First-principles data

r²SCAN predicts that a (101) slab of SrCuScTe<sub>3</sub> in Pnma, no. 62 has an E<sub>vac</sub> − E<sub>VBM</sub> of 4.83 eV.

HSE06 predicts that strontium scandate in Pnma, no. 62 has a calculated direct gap E<sub>g</sub>^dir of 5.15 eV.